Calculated properties

- gas-phase formation of ZrClF3 and BCl2F from ZrF4 and BCl3 via ligand exchange: ωB97M-V//ωB97X-D3(BJ) (remark: not checked against measurements) enthalpy of the singlet transition state for step 2 of 2 relative to the separated reactants at 298 K -41.8 kJ mol⁻¹
- added Bi atom in a-Cu50Ta50, initially placed in the largest voids and relaxed, averaged over sites: r2SCAN (remark: this method missed its lab check; a learned potential made the glass; other atoms move most in some hops; single hops understate the barrier to diffusion) energy barrier of the most facile single hop 1.05 eV
- niobium cluster (n = 2) on a bare GaAs(110) substrate, adsorption only, no surface reaction: rev-vdW-DF2 (remark: the same calculation in r2SCAN+rVV10 missed its lab check; an atom lies within the surface; rests on an intact structure that is metastable against reacting with the surface) energy of the heaped or upright form relative to the flat-lying form -0.23 eV
- a CuInP2S6-type monolayer of AgLaP2Se6, in a form with no polar shift, on the polar form's lattice: LDA (remark: not checked against measurements) relative energy (polar phase taken as zero) 261.23 meV per 10-atom cell